{"formula": "densified amorphous SiO2", "case": "one triplet O2 molecule", "xc": "transition-state theory on PBE0-D3(BJ) on r2SCAN+rVV10 geometries", "remark": "not checked against measurements; the glass is a bond-switching model; the search can miss sites where the gas takes an electron or reacts; uncertain by an order of magnitude or more; a real film may be far more permeable; in some cells a lower path may be missing", "dilute-gas permeability at 25 °C (log10 of the value in mol/(m s Pa), median of 5 cells)": -46.2, "dilute-gas permeability at 200 °C (log10 of the value in mol/(m s Pa), median of 5 cells)": -34.9, "dilute-gas permeability at 400 °C (log10 of the value in mol/(m s Pa), median of 5 cells)": -29.1, "dilute-gas permeability at 900 °C (log10 of the value in mol/(m s Pa), median of 5 cells)": -23.1}